Simulation summary

rev-vdW-DF2 run on bare Mo(110), band of the skeletal bend at CH bonded to two C and Ru (mixed with the bend of CH bonded to two C and Ru; skeletal bend at Ru bonded to five C and four Mo; the higher in wavenumber of 2 such; 2 modes per cell) at the reacting site after the step RuCp2 → Ru(C5H5)* + C5H5*, 1.1 nm² cell (remark: not checked against measurements; the product may have lower forms) finished: IR intensity per cell from the dynamic dipole normal to the surface = 0.4 km/mol
r2SCAN+rVV10 run on hydroxylated α-cristobalite SiO₂(101) (single silanols, 4.9 OH/nm²), band of the antisymmetric deformation of CH3 bonded to Ga (4 modes per cell) at the reacting site after the step Hf-O-H* + GaMe3 → Hf-O-GaMe2* + CH4 (earlier: HfCl4 binds at O-H and loses Cl as HCl, then H2O replaces the grafted group's Cl with OH, releasing HCl (three times)), simulation cell of 1.6 nm² (remark: not checked against measurements; the product may have lower forms) finished: IR intensity per cell from the dynamic dipole normal to the surface = 1.0 km/mol
GGA-PBEsol run on OH/H-terminated Ge(100)-(2×1) (one of each per dimer, all OH on the same side of the dimer row), band of the bend of GeH bonded to three Ge (2 modes per cell) at the reacting site before the step O-H* + Hf(NMe2)4 → O-Hf(NMe2)3* + HNMe2, simulation cell of 1.3 nm² (remark: not checked against measurements) finished: IR intensity per cell from the dynamic dipole normal to the surface = 0.3 km/mol
GGA-PBEsol run on clean W(110) surface, band of the symmetric W-C stretch of C bonded to Mo, O and three W (mixed with the skeletal bend at C bonded to Mo, O and three W; the lower in wavenumber of 2 such; one mode per cell) at the reacting site after the step Mo(CO)6 → Mo(CO)5* + CO*, simulation cell of 1.1 nm² (remark: not checked against measurements; the product may have lower forms) finished: IR intensity per cell from the dynamic dipole normal to the surface = 4.9 km/mol
GGA-PBEsol run on surface-hydroxylated α-Al₂O₃(0001) with bridge-bonded OH at an areal density of 15.3 nm⁻², band of the skeletal bend at C bonded to three C and Ru (the lower in wavenumber of 2 such; one mode per cell) at the reacting site after the step O-H* + Ru(EtCp)2 → O-Ru(EtCp)* + EtCpH, simulation cell of 1.4 nm² (remark: not checked against measurements; the product may have lower forms) finished: IR intensity per cell from the dynamic dipole normal to the surface = 6.4 km/mol
GGA-PBEsol run on clean Ru(0001) surface, band of the Si-C stretch of CH3 bonded to Si (one mode per cell) at the reacting site before the step Cl* + SiMe3* → SiMe3Cl (earlier: SiMe3Cl dissociates at its bond to Cl), simulation cell of 1.0 nm² (remark: not checked against measurements) finished: IR intensity per cell from the dynamic dipole normal to the surface = 1.8 km/mol
r2SCAN+rVV10 run on (10-10) surface of GaN with one NH₂ group bonded to each outermost gallium and one hydrogen atom to each outermost nitrogen, band of the N-H stretch of hydrogen-bonded NH bonded to Ga and Hf (one mode per cell) at the reacting site after the step N-H* + HfCl4 → N-HfCl3* + HCl, simulation cell of 1.0 nm² (remark: not checked against measurements; the product may have lower forms) finished: IR intensity per cell from the dynamic dipole normal to the surface = 11 km/mol
r2SCAN+rVV10 run on otherwise H-terminated Si(110), band of the bend of SiH bonded to two Cl and Ge (the lower in wavenumber of 2 such; one mode per cell) at the reacting site after the step SiHCl3(g) → SiHCl2* + Cl* (at two bonded surface atoms (bare Ge and bare Ge)), simulation cell of 1.3 nm² (remark: not checked against measurements; the product may have lower forms) finished: IR intensity per cell from the dynamic dipole normal to the surface = 62 km/mol
GGA-PBEsol run on bare monoclinic WO3(001), band of the W-O stretch of O bonded to Mo and W (mixed with the Mo-O stretch of O bonded to Mo and W; Mo-Cl stretch of Cl bonded to Mo; one mode per cell) at the reacting site after the step MoO2Cl2 → MoO2Cl* + Cl*, 1.1 nm² cell (remark: not checked against measurements; the product may have lower forms; less sure, as it couples to atoms that were held; rough, from few k-points) finished: IR intensity per cell summed over both in-plane directions = 30 km/mol
GGA-PBEsol run on fluorinated hexagonal La2O3(0001), with 15.0 F per nm², band of the antisymmetric La-O stretch of O bonded to three La (one mode per cell), simulation cell of 1.2 nm² (remark: not checked against measurements; one of several forms of this termination; rough, from few k-points) finished: IR intensity per cell summed over both in-plane directions = 55 km/mol
GGA-PBEsol run on amorphous InGaZnO4 with 6.9 OH per nm², band of the rock of SiH2 bonded to N and O (one mode per cell) at the reacting site before the step O-SiH2(NEt2)* + H2O → O-SiH2(OH)* + HNEt2 (earlier: SiH2(NEt2)2 binds at O-H and loses NEt2 as HNEt2), 1.2 nm² cell (remark: not checked against measurements; one small patch, and a learned potential made the glass; rough, from few k-points) finished: IR intensity per cell summed over both in-plane directions = 18 km/mol
GGA-PBEsol run on β-Si3N4(10-10) with 4.5 NH2 and 4.5 NH per nm², band of the N-H stretch of NH bonded to two Si (2 modes per cell) at the reacting site after the step N-H* + Hf(NMe2)4 → N-Hf(NMe2)3* + HNMe2, 1.3 nm² cell (remark: not checked against measurements; the product may have lower forms) finished: IR intensity per cell from the dynamic dipole normal to the surface = 26 km/mol
rev-vdW-DF2 run on OH-covered monoclinic HfO₂(-111) (2.3 terminal OH nm⁻², 2.3 bridging OH nm⁻²), band of the bend of OH bonded to two Hf (the 2nd highest in wavenumber of 3 such; one mode per cell) at the reacting site after the step O-H* + Si2Cl6 → O-Si(SiCl3)Cl2* + HCl (SiCl3 = trichlorosilyl), simulation cell of 1.3 nm² (remark: not checked against measurements; the product may have lower forms) finished: IR intensity per cell from the dynamic dipole normal to the surface = 0.4 km/mol
GGA-PBEsol run on (10-10) surface of AlN with one NH₂ group bonded to each outermost aluminum and one hydrogen atom to each outermost nitrogen, band of the Al-N stretch of NH2 bonded to Al and Mo (mixed with the wag of NH2 bonded to Al; 2 modes per cell) at the reacting site after the step N-H* + MoO2Cl2 → N-MoO2Cl* + HCl, simulation cell of 0.9 nm² (remark: not checked against measurements; the product may have lower forms; less sure, as it couples to atoms that were held) finished: IR intensity per cell from the dynamic dipole normal to the surface = 12 km/mol
r2SCAN+rVV10 run on bare Co(0001), band of the bend of CH bonded to two C and Co (mixed with the bend of CH bonded to two C; the highest in wavenumber of 3 such; 2 modes per cell) at the reacting site after the step aniline → NHPh* + H* (aniline dissociates at a bond to H), 0.8 nm² cell (remark: not checked against measurements; the product may have lower forms) finished: IR intensity per cell from the dynamic dipole normal to the surface = 0.3 km/mol
GGA-PBEsol run on clean Ir(111) surface, band of the rock of CH3 bonded to Si (the 3rd highest in wavenumber of 3 such; one mode per cell) at the reacting site after the step SiMe3* → SiMe2* + Me* (earlier: SiMe3(NMe2) dissociates at its bond to NMe2), simulation cell of 1.0 nm² (remark: not checked against measurements; the product may have lower forms) finished: IR intensity per cell from the dynamic dipole normal to the surface = 0.1 km/mol